Al4TiO8 [C2/m], Ge replacing Al (4-fold site), 1 in 12 by DFT-r2SCAN → net spin moment of the cell 1 μB, largest spin moment on one atom 0.391 μB
Hf3ZrO8 [Pm], N replacing O (site 2 of 8), 1 in 16 by BEEF-vdW → net spin moment of the cell 0.999 μB, largest spin moment on one atom 0.514 μB
RbC [Pnma], neutral H in an interstitial position, 32-atom cell by DFT-r2SCAN → net spin moment of the cell 1 μB, largest spin moment on one atom 0.163 μB
MgAl10O16 [R3m], N substituting for O (site 1 of 8), 1 in 16 by SCAN → net spin moment of the cell 1 μB, largest spin moment on one atom 0.500 μB
TaNbO5 [C2], N replacing O (site 2 of 6), 10% N by PBEsol+SOC → net spin moment of the cell 1 μB, largest spin moment on one atom 0.486 μB, largest orbital moment on one atom, in size 0.007 μB
RbSbO2 [C2/c], neutral Cu interstitial, 32-atom cell by DFT-r2SCAN → net spin moment of the cell 1 μB, largest spin moment on one atom 0.057 μB
MgVO3 [Cmcm], Mo substituting for Mg, 25% Mo by vdW-DF → net spin moment of the cell 6 μB, largest spin moment on one atom 2.004 μB
In4Ga2TeSe5 [P3m1], Si replacing Ga (next to 1 In and 3 Se), 1 in 6 by revPBE0 (remark: doubtful) → net spin moment of the cell 0.500 μB, largest spin moment on one atom 0.059 μB
GdTaO4 [P2/c], Lu substituting for Gd, 1 in 4 by DFT-r2SCAN → net spin moment of the cell 21 μB, largest spin moment on one atom 6.926 μB
In2Ga4P5Sb [Cm], neutral In vacancy (next to 4 P), 36-atom cell by DFT-PBEsol (remark: doubtful) → net spin moment of the cell 0.437 μB, largest spin moment on one atom 0.058 μB
K2MgC2O6 [R-3m], neutral H interstitial, 33-atom cell by DFT-r2SCAN → net spin moment of the cell 1 μB, largest spin moment on one atom 0.358 μB
TiCu2 [Fd-3m], Ta replacing Ti, 1 in 8 by DFT (LDA) (remark: doubtful) → net spin moment of the cell 11.81 μB
antifluorite sodium selenide, As replacing Se, 1 in 8 by BLYP → net spin moment of the cell 1 μB, largest spin moment on one atom 0.650 μB
Ga8As7Sb [Pm], Fe replacing Ga (site 3 of 8), 1 in 16 by DFT-r2SCAN → net spin moment of the cell 4.989 μB, largest spin moment on one atom 3.595 μB
ZnBi2F8 [C2/m], S replacing F (next to 1 Bi and 1 Zn), 1 in 32 by DFT-PBEsol → net spin moment of the cell 1 μB, largest spin moment on one atom 0.593 μB
gallium(II) sulfide (GaS) [R-3m], Zr replacing Ga, 1 in 14 by BEEF-vdW → net spin moment of the cell 0.995 μB, largest spin moment on one atom 0.531 μB